First-principles data

r2SCAN on HSE06 geometries gives N on O's site next to Sc on Hf's site in monoclinic HfO2 [P21/c] (charge +1, spin 1/2, on the O site with 3 Hf at a mean 2.08 Å, about C1 symmetry, nucleus: Hf with 6 O at 2.05 to 2.24 Å and 1 N at 2.22 Å, 2.22 Å from the atom with the most spin) (remark: the isotropic part lacks core polarization) a Hf-177 isotropic HFCC of -21.4 MHz and a ¹⁷⁷Hf anisotropic hyperfine parameter b (A∥ = a + 2b) of -1.01 MHz.